Simulation summary

## ordered Rb0.5Na0.5MgP in P4mm, neutral V_{Rb}, periodic cell with 24 atoms
mTASK results
net spin moment of the cell: 0.998 μB
largest spin moment on one atom: 0.077 μB